Calculations on the reaction O-H* + O-V(NMe2)3* → (O)2V(NMe2)2* + HNMe2 (later ligand exchange; following O-H* + V(NMe2)4 → O-V(NMe2)3* + HNMe2; the grafted V is bonded to one O of the surface) on a-SiO2 with 4.1 OH/nm² (lateral cell area of 1.45 nm²) with ωB97M-V//r²SCAN+rVV10 (remark: r2SCAN+rVV10 missed its lab check on barriers; a higher saddle may lie on the way; one patch of a glass that a learned potential made) yield an activation barrier of 0.62 eV, a reverse barrier (from the adsorbed products) of 0.67 eV and an overall barrier (largest rise from any state to a later one, desorption included) of 0.70 eV. With r²SCAN+rVV10, we obtain for perovskite-type CaTiO3 in which barium replaces 6 of the calcium atoms and zirconium replaces 6 of the titanium atoms in 8 formula units (one quasirandom arrangement, vanishing stress tensor, sp. gr. P1, pseudocubic directions labeled so that a ≤ b ≤ c) (remark: not checked against measurements; the perovskite cell's tilts and polarity may come from its cation order) a largest deviation of a cell angle from 90° of 0.1 degrees.